compound  system  method  average molybdenum–fluorine bond length [angstrom]  average Mo=O bond length [angstrom]  Mo–O(H) bond length (avg.) [angstrom]  mean Mo–O(water) bond distance [angstrom]  number of solute–H···OH₂ hydrogen bonds to the outer waters  nHB accepted from outer-shell waters
aqueous [MoOF(OH)2(H2O)2] complex  octahedrally coordinated, doublet spin state  B3LYP-D4/C-PCM with 12 explicit outer waters  1.987  1.685  1.958  2.271  6  4